{"formula": "PdNiLa4N4", "sg": "Cmmm", "case": "+1.2% biaxial strain in the (001) plane", "xc": "PBEsol+DMFT", "highest long-lived on-site d-electron moment in the paramagnetic (PM) phase [μB]": 0.004, "maximum instantaneous local moment of a d shell [μB]": 0.776, "m*/m_band": 1.010}
{"formula": "AuMn3N", "sg": "P-4m2", "xc": "MGGAC", "total magnetic moment per atom [Bohr magnetons per atom]": 0.00}
{"formula": "BeHg2Te3", "sg": "Cmc21", "xc": "DFT (LDA)", "atomic volume [A^3/atom]": 28.5}
{"formula": "Ni4RuCo3Si4", "sg": "P-1", "case": "+1% biaxial strain in the (100) plane", "xc": "MACE-MPA-0 (machine-learned potential)", "atomic volume [A^3/atom]": 11.3}
{"formula": "SrAgAl", "sg": "P-62m", "case": "on the lattice of SrAgIn", "xc": "HSE12s", "mean density of states in a window of roughly ±0.2 eV centred on E_F [states/eV per atom]": 0.506}
{"formula": "CuAgBiF8", "sg": "Cm", "case": "-1.5% uniaxial strain along [100]", "xc": "DFT-r2SCAN", "atomic volume [A^3/atom]": 14.5}
{"formula": "PbCo7", "sg": "I4/mmm", "xc": "EAM (force field)", "remark": "without LO-TO splitting", "highest phonon wavenumber at q = 0 (without LO–TO splitting) [cm-1]": 273}
{"formula": "IrBa2O4", "sg": "I4/mmm", "xc": "DFT-PBEsol", "mean density of states in a window of roughly ±0.2 eV centred on E_F [states/eV per atom]": 0.511}